Simulation summary

According to PBE, tetragonal Heusler Rh₂FeSb has a net moment of 0.85 μB per atom. When Rh2FeSb (phase not stated) is measured, the saturation moment per atom is 0.7 μB (77 K, in 7 kOe).

According to PBE, Sr₂RuH₆ [Fm3̄m, #225] has a net moment of 0.00 μB per atom.

At the PBE level, Mg2(PO4)(OH) [P-1] shows a net moment of 0.00 μB per atom.

At the r2SCAN+U level, orthorhombic perovskite lanthanum chromium oxide shows a net moment of 0.00 μB per atom.

At the r2SCAN level, CuTiSnS₄ [Imma, #74] shows a net moment of 0.00 μB per atom.

According to HSE06+D3, ZnGa₂Se₄ (zinc selenogallate) [Fd3̄m, #227] has a net moment of 0.00 μB per atom.

At the PBE0 level, SrLa₆Zr₆F₄₄ [R3, #146] shows a net moment of 0.00 μB per atom.

At the r2SCAN+rVV10 level, ordered Cs₀.₅K₀.₅GeI₃ [R3, #146] shows a net moment of 0.00 μB per atom.

At the PBE level, Ta₄B₂O₁₃ [C2, #5] shows a net moment of 0.00 μB per atom.

According to PBE, PtSnS [Pmn2₁, #31] has a net moment of 0.00 μB per atom.

At the r2SCAN level, LiGe [P4/mmm, #123] shows a net moment of 0.00 μB per atom.

At the PBE level, Rb2BeF4 [P-3m1] shows a net moment of 0.00 μB per atom.

At the r2SCAN level, ReOsAl₃Si [P4/mmm, #123] shows a net moment of 0.00 μB per atom.

At the PBE level, CaCu5-type ThFe₅ shows a net moment of 1.70 μB per atom.

According to r2SCAN+D3, graphite (C) [P63/mmc] has a net moment of 0.00 μB per atom.

At the r2SCAN+rVV10 level, simple cubic elemental phosphorus shows a net moment of 0.00 μB per atom.

At the r2SCAN level, Zr₂Ti₂As₃ [I2₁3, #199] (remark: the magnetic order is undecided) shows a net moment of 0.05 μB per atom.

According to r2SCAN, Al₂VO₄ [Imma, #74] has a net moment of 0.00 μB per atom.

According to r2SCAN, LiNi(SeO₄)₂ [P1̄, #2] has a net moment of 0.00 μB per atom.

According to r2SCAN, Ca₃Zn₇Si₅ [I4mm, #107] has a net moment of 0.00 μB per atom.

At the r2SCAN level, SrIn₂Se₄ [Cccm, #66] shows a net moment of 0.00 μB per atom.

According to r2SCAN+rVV10, Na₂BiSb [P2₁/c, #14] has a net moment of 0.00 μB per atom.

At the r2SCAN level, Sr₃Mg₃Sb₄ [I4̄3d, #220] shows a net moment of 0.00 μB per atom.

At the HSE06 level, CuBe2AlSe4 [I-4] shows a net moment of 0.00 μB per atom.